First-principles data

amorphous In-Zn-O with In:Zn = 1:2, O atom (bonded to 2 In and 2 Zn at 1.97 to 2.28 Å), defect-free, quenched sample 3
functional: LAK on r2SCAN geometries
remark: such values missed their lab check; a learned potential made the glass
quadrupole coupling C_Q of ¹⁷O: 2.53 MHz

Cl diffusion along the coincidence interface of Cu(111) with Ta-terminated rock-salt TaN(111), matched at 13:9 surface cells, rotated by 13.9°, TaN strained by -2.3% and -2.3%
functional: PBEsol
remark: the same calculation in r2SCAN missed its lab check; an idealized interface
segregation energy from its most stable site in bulk Cu (negative if bound): -0.97 eV

gaseous IrI, name: iridium monoiodide
functional: binary-encounter-Bethe (BEB) theory on G0W0 levels//ωB97X-D3(BJ)
remark: not checked against measurements
electron-impact ionization rate coefficient (Maxwellian electrons, kT = 2 eV): 1e-15 m³/s
electron-impact ionization rate coefficient (Maxwellian electrons, kT = 3 eV): 6.3e-15 m³/s
electron-impact ionization rate coefficient (Maxwellian electrons, kT = 5 eV): 3.1e-14 m³/s
electron-impact ionization rate coefficient (Maxwellian electrons, kT = 10 eV): 1.2e-13 m³/s

beta-Ga2O3 [C2/m], N on O's site next to a vacancy of Ga, on the Ga site with 4 O neighbours at a mean 1.84 Å and the O site with 3 Ga neighbours at a mean 1.87 Å, net spin 0 μB at charge +2 and 1 μB at charge +1
functional: HSE06
remark: one charge is never the lowest (negative U); the same atoms are lower as another defect; it has rearranged away from the named sites; such values missed their lab check
relaxation energy (charge +2, from the geometry of charge +1): 1.65 eV
Huang Rhys factor (charge +2, from the geometry of charge +1): 40
effective phonon energy (charge +2, along the +2/+1 configuration coordinate): 37 meV
relaxation energy (charge +1, from the geometry of charge +2): 1.60 eV
Huang Rhys factor (charge +1, from the geometry of charge +2): 37
effective phonon energy (charge +1, along the +2/+1 configuration coordinate): 39 meV